Computed values

one H$_2$O molecule on freestanding O-doped porous graphene (pore of one missing six-atom ring, 6 substitutional O atoms at the rim), at the penetration transition state by r2SCAN+rVV10 (remark: within the noise) => imaginary wavenumber along the path with the sheet held still 76 cm-1